| crystal | symmetry | case | functional | remark | result |
|---|---|---|---|---|---|
| As1 In4 N1 P2 | R3m | - | PBEsol | doubtful: it includes the strain energy of another functional's geometry | formation energy from the elements 0.00 eV per atom |
| Al6 Cd4 O12 S1 | I-43m | - | PBE0@PBE | - | theoretical minimum direct band gap 5.099 eV |
| Mo1 Nb2 S8 W1 | Cm | biaxially strained by -3.6% in the (100) plane | PBE+D3(BJ) | - | energy difference ΔE with respect to the unstrained lattice 40.99 meV per atom; half-trace of the in-plane stress tensor (compression negative) -10.65 GPa |
| Cr1 Cs1 O3 Rb2 | P2_13 | - | r2SCAN | - | net magnetization 0.43 μB/atom |
| B1 In3 P3 Sb1 | P3m1 | - | PET-OMat-S (machine-learned potential) | - | elastic tensor component C11 53.63 GPa; elastic tensor component C12 54.22 GPa; elastic tensor component C13 42.91 GPa; elastic tensor component C33 135.0 GPa; elastic tensor component C44 23.20 GPa |
| Fe4 Mn1 Ti1 | P-6m2 | - | PBE | doubtful | net magnetization 1.55 μB/atom |
| Hg4 S5 Zn1 | R3m | biaxially strained by -1.6% in the (10-10) plane | PBE | - | out-of-plane strain normal to (10-10) 1.773 % |
| Ge1 O4 Si1 | P321 | under uniaxial strain of +1% in the [0001] direction | PBEsol | - | length of lattice vector a 5.083 Å; unit cell dimension c 9.067 Å; ρ 2.696 g/cm3; average nearest-neighbour interatomic distance 1.682 Å; smallest first-neighbour distance of silicon 1.625 Å; distance from silicon to the furthest atom in its first coordination sphere 1.630 Å |